Within r2SCAN+U shifted to the HSE06 gap, K3CeNb2O8 (P-3m1) is found to have a refractive index perpendicular to the c axis at 589 nm of 1.75 and a refractive index along the c axis at 589 nm of 1.82.
Ca2BN2Cl (R-3m) was studied in r2SCAN shifted to the HSE06 gap, where its refractive index perpendicular to the c axis at 589 nm equals 1.83 and its refractive index along the c axis at 589 nm equals 1.99.